Simulation summary

r²SCAN+rVV10 run on LaSe(100) [Fm-3m]/ThP(100) [Fm-3m] interface, coincidence cell 2 finished: W_sep = 0.933 J m⁻², shortest interatomic distance across the interface = 3.07 Å, contact potential difference (CPD) = -0.655 eV